crystal	space group	system	functional	remark	result
reaction RhCp(CO)2* + O* → Rh(cyclo[CCHCHCHCH])(CO)2* + OH* on Rh(211) precovered with 7.9 O per nm²	-	slab cell with a surface area of 1.78 nm²	r2SCAN+rVV10//rev-vdW-DF2	the same calculation in rev-vdW-DF2 missed its lab check on clean surfaces' barriers; the barrier may be too high, as the path starts above the reactants' lowest state; the layer rearranges into a higher form than its reference, and a lower one may exist; the slab's lower magnetic state isn't used; the clean surface's cell may differ in width	difference in gas-referenced transition-state energy between the covered and clean surfaces (covered − clean) 3.57 eV
single oxygen vacancy near the interface between (100)-oriented orthorhombic HfO₂ and the amorphous SiO₂ beneath it	-	5.8 Å into the orthorhombic HfO2 from interface 1, total charge 0, reaction: among the atoms of the O vacancy + H2, a step that breaks Hf-H and forms Hf-H and Hf-H	HSE	one path at one site in one model; the start was held apart, and is no minimum; not checked against measurements	energy of reaction (final minus initial state) -0.84 eV
H₂F₃⁻-induced Si–O bond scission in Si(CH₃)(OH)₂–OSi(OH)₃ (low-k OSG cluster model) in aqueous solution	-	with 3 extra explicit water molecules and 1 M etchant, via an associative route	ωB97M-V/C-PCM//B3LYP-D4	this method missed its lab check; in ωB97M-V/SMD it lies below a neighboring minimum, so is no barrier from that side	G(TS2) − G(separated reactants) for H transfer at 25 °C 55.0 kJ mol⁻¹
monoclinic Ga₂O₃	-	Li(Ga)-Cl(O) pair, charge 0, spin 1/2, on the Ga site with 4 O at a mean 1.84 Å and the O site with 3 Ga at a mean 1.91 Å, about C1 symmetry, nucleus: Ga with 4 O at 1.83 to 1.86 Å, 3.28 Å from the atom with the most spin	r2SCAN on HSE06 geometries	the sign means little, as η is near 1	nuclear quadrupole coupling constant (NQCC) of gallium-69 17.7 MHz
layer of chemisorbed atomic hydrogen on stepped Ru(101̄5)	-	9.9 H atoms per nm²	RPBE on rescaled rev-vdW-DF2 geometries	the same calculation in rev-vdW-DF2 missed its lab check on pure metals	average H binding energy per atom relative to gas-phase ½ H₂, negative when exothermic -0.44 eV
CH₃CCHCCH₂* → CH₂CCHCCH₂* + H* on Al-terminated RuAl(100) with 7.4 Al/nm² preadsorbed	-	slab cell with a surface area of 1.07 nm²	optB88-vdW//rev-vdW-DF2	the same calculation in rev-vdW-DF2 missed its lab check on clean surfaces' barriers	reaction barrier measured from the adsorbed reactant 1.35 eV; transition-state energy relative to the separately adsorbed products 1.15 eV; difference in gas-referenced transition-state energy between the covered and clean surfaces (covered − clean) -0.38 eV
OsAl	Pm-3m	In migration by the vacancy mechanism, on Os's site, paired with a vacancy of Os	r²SCAN	this method missed its lab check; an upper bound	activation energy for diffusion with a frozen-in vacancy concentration 2.81 eV
Ni2Si	Pnma	dissolved Cu, rich limits set by the pure elements or spontaneous vacancies, ignoring other compounds	RPBE on r2SCAN geometries	not checked against measurements	Q_int (equilibrium, Ni-rich, from the most stable site) 4.03 eV; Q_int (equilibrium, Si-rich, from the most stable site) 3.75 eV
amorphous phase of In-Ga-Zn-O with 2:1:1 cation stoichiometry	-	In atom (bonded to 6 O; 3.87 Å from the defect) at two interstitial H from a split H2 (charge 0; as one H on metal and a hydroxyl; the metals nearest to either H are In at 1.7 Å, Zn at 2.5 Å, Ga at 2.6 Å, In at 2.6 Å and Ga at 3.0 Å)	r²SCAN	such values missed their lab check, which had only other elements; a learned potential made the glass; the structure isn't a minimum in HSE06	C_Q (e²qQ/h) of ¹¹⁵In 157 MHz; asymmetry η_Q of the quadrupole coupling tensor 0.56
conversion of surface-bound Zn(C₂H₅) and WOF₄ into surface-bound Zn(C₂H₅)F and WOF₃ on W(110)	-	-	harmonic transition-state theory on r2SCAN+rVV10//rev-vdW-DF2	the same calculation in rev-vdW-DF2 missed its lab check on barriers; an adsorbate has partly split; a lower path, on which other bonds change too, may exist; only an estimate, as no saddle converged	common logarithm of the rate constant of the back reaction in s⁻¹ per site, at 300 °C and unit coverages -2.4
the transition state of the gas-phase silylation ReCl5 + SiHCl3 → Re(SiCl3)Cl4 + HCl	-	triplet path	ωB97X-D3(BJ)	-	absolute frequency of the imaginary mode 807 cm^-1; rhenium–hydrogen interatomic distance for the additional bond joining the reactants 1.85 Å; Mayer bond order for the additional inter-reactant Re-H bond 0.24; q_Hirshfeld (first reactant fragment) -0.07 e; total spin population on the atoms of the first reactant 1.96
amorphous In-Zn oxide (In:Zn = 1:2)	-	In atom (bonded to 6 O; 2.71 Å from the defect) at interstitial H (charge -1; as a hydroxyl; nearest metals Zn at 2.2 Å, Zn at 2.2 Å, Zn at 2.6 Å, In at 2.7 Å and In at 2.9 Å)	LAK on r2SCAN geometries	such values missed their lab check, which had only other elements; a learned potential made the glass; it may ionize in a larger cell; metals trap two of the electrons, and in HSE06 such forms are almost never as stable as charge +1	C_Q (e²qQ/h) of ¹¹⁵In 199 MHz
amorphous GeSe network	-	reaction Ge-Se + H2 → Ge-H + H-Se of one molecule with one Ge-Se bond, at one 2.4 Å bond picked as typical, with the attacked Ge bonded to 2 Se and 2 Ge, and the leaving Se to 2 Ge at an angle of 96° to the bond, at the transition state	r2SCAN+rVV10	a learned potential made the glass	partial-Hessian imaginary frequency (remaining host atoms fixed) 990 cm^-1; Ge···Se separation of the attacked centre and the leaving atom 2.80 Å; d(Ge–H) between the attacked atom and the attacking atom from the molecule 1.80 Å; interatomic distance between the reacting molecule's attacking H and the migrating H 0.97 Å; interatomic distance between the departing Se and the migrating H 1.79 Å
CdTe	F-43m	in shear on (110) along [1-10], other stresses relaxed	HSE06 on r2SCAN geometries	the same calculation in r2SCAN missed its lab check; a rough estimate, from a coarse k-mesh; in r2SCAN an instability sets in before the peak	ideal shear strength τ_max (estimated at the strain where the r2SCAN stress peaks) 3.63 GPa
monoclinic HfO₂	P2₁/c, No. 14	Si(Hf)-S(O) pair, charge -1, spin 1/2, on the O site with 4 Hf at a mean 2.20 Å, about C1 symmetry, nucleus: Si with 3 O at 1.66 to 1.70 Å and 1 S at 2.26 Å, part of the defect and with the most spin	PBEsol on HSE06 geometries	this charge is never the stable one; the isotropic part lacks core polarization	²⁹Si isotropic hf coupling (A_xx + A_yy + A_zz)/3 -1057 MHz; A_dip(²⁹Si) (A∥ = A_iso + 2A_dip) -30.1 MHz
gas-phase dissociative electron attachment e⁻ + CuCp(C2H4) → CuCp⁻ + C2H4	-	-	CCSD(T)//ωB97X-D3(BJ)	not checked against measurements; a structure keeps a stray imaginary mode	reaction threshold energy from thermochemistry at 0 K 1.15 eV
the reaction cyclo[CH2CH2CH2CHCH]* → cyclo[CH2CH2CHCHCH]* + H* on Ni/Si-terminated NiSi(010) (axes b < a < c)	-	-	optB88-vdW//rev-vdW-DF2	the same calculation in rev-vdW-DF2 missed its lab check; the saddle has no imaginary mode on a rigid slab; the barrier may be too low, as DFT didn't follow the whole path	reaction barrier measured from the adsorbed reactant 1.22 eV; TS energy vs. gas-phase reactant -0.71 eV
RhF₆ on Al/Rh-terminated RhAl(110) with 5.9 preadsorbed CH₃ per nm²	-	slab cell with a surface area of 1.01 nm²	r2SCAN+rVV10//rev-vdW-DF2	the same calculation in rev-vdW-DF2 missed its lab check on clean surfaces; a pose with a barely broken bond is lower; an adsorbed state may be short-lived; it may split as it lands	adsorption energy, with more negative values meaning stronger binding -7.73 eV
Hf in place of one Mo atom 2.3 Å below the Mo/Si-terminated tetragonal MoSi2(110) surface	-	-	BEEF-vdW on rescaled rev-vdW-DF2 geometries	the same calculation in rev-vdW-DF2 missed its lab check on pure metals	Hf_Mo defect formation energy with chemical potentials from solid Hf and solid Mo 0.94 eV; impurity segregation energy, E(this site) − E(same site type 4.6 Å deep) -0.13 eV
bare β-Si₃N₄ (101̄0) surface	-	surface N atom (bonded to 2 Si, and to Zr of the adsorbate; level with the adsorbate-free surface's top heavy atom; one of 2 alike) beside reacted ZrCl4 (split into Cl2Zr (on N and Si) and 2 × Cl (on Si)), θ = 0.76 nm⁻²	PBEsol ΔSCF on r2SCAN+rVV10 geometries	its lab check passed, but had no case like this; other products may be lower	N 1s core ionization energy (relative to the vacuum level of the surface with no adsorbate, calibrated using one experimental peak) 403.29 eV; N 1s relative binding energy (substrate line set to zero) -0.37 eV
CN adsorbed on Si-terminated IrSi(011) (b < a < c) precovered with 15.3 Si nm⁻²	-	slab cell with a surface area of 1.57 nm²	rev-vdW-DF2	the layer is metastable	total net Bader charge summed over the adsorbate atoms -0.86 e; work function change upon adsorption, ΔΦ 0.37 eV; highest harmonic vibrational frequency of the adsorbate 2161 cm^-1
P42/nmc-phase ZrO₂ with 1.56% O-site vacancies left uncompensated	-	sharing the in-plane lattice of the polar phase's (001) film at 0% biaxial strain, in the orientation where its own energy is lowest, Zr₃₂O₆₃ computational cell	r²SCAN	the same calculation in r2SCAN+rVV10 missed its lab check	total energy relative to the ferroelectric orthorhombic (Pca2_1) film 32.1 meV per formula unit
aqueous F⁻-induced Si–Si bond cleavage in SiH₃–SiH₃, a cluster model for silicon	-	with 6 extra explicit water molecules and 1 M etchant, via an associative route	ωB97M-V/SMD//B3LYP-D4	this method missed its lab check; no saddle was found, so a constrained structure stands in for it	ΔG_TS2 (Si-Si breaking, T = 25 °C, relative to the free reactants) 80.4 kJ mol⁻¹; G_rel of the 3rd TS (Si-O bond-forming step, T = 25 °C, zero at separated reactants) 78.6 kJ mol⁻¹
H diffusion toward the bulk at the Cu(100) surface	-	15.4 at./nm² of adsorbed H (9 per simulation cell), weakest-bound atom migrating from the shallower (≤ 2.15 Å) to the deeper (2.15–4.3 Å) subsurface region, most stable site in each, others as surface spectators	rev-vdW-DF2	not checked against measurements; a host atom moved far off its site; metastable, as a structure with another adatom moved lies lower; the saddle leads to a state with another adatom moved	overall barrier height excluding zero-point energy 0.61 eV; change in the energy barrier on including zero-point energy 0.05 eV; ν_0(300 °C) 6.1e+12 s⁻¹